{"formula": "amorphous HfO2 with 6.7 OH/nm² after adsorption of 5.0 HCl/nm²", "case": "1.20 nm² cell", "xc": "r²SCAN+rVV10", "remark": "a rebuilt layer, which a real surface needn't reach; from a provisional projection; one patch of a glass that a learned potential made", "mean ICOHP of the intact back bonds to Hf before the modification (surface O bonded to 1 H of the added atoms) [eV]": -4.55, "mean ICOHP of the intact back bonds to Hf after the modification (surface O bonded to 1 H of the added atoms) [eV]": -3.14}